Within r2SCAN+rVV10, one CO2 molecule in amorphous SiOCN containing 11 atomic percent hydrogen (modeled as Si₄₀O₄₀N₁₈C₁₀H₁₄) (at one cell's bottleneck, in a ring of 8 Si, 2 C, 1 N and 5 O atoms, centred 1.86 Å from the nearest atom of the undisturbed glass, closest contact C to H 2.35 Å, at the transition state) (remark: the glass is a bond-switching model; for the intact gas, which may also react with the glass) is found to have a net Bader charge on the molecule of -0.06 e, a longest intramolecular bond length of 1.171 angstrom, a largest shift in position of a host atom of 1.23 angstrom and a glass strain energy of 0.49 eV.
Within r2SCAN+rVV10, one H2 molecule in non-crystalline silicon oxycarbide containing 9 atom % C but no H (simulation cell Si₄₂C₁₀O₆₄) (at rest in the lowest-energy site of one cell, centered 2.92 Å from the nearest atom of the pristine glass, shortest contact H–O 2.63 Å) (remark: the glass is a bond-switching model) is found to have a net Bader charge on the molecule of 0.00 e, a molecular bond length of 0.747 angstrom, a largest shift in position of a host atom of 0.03 angstrom and a glass strain energy of 0.00 eV.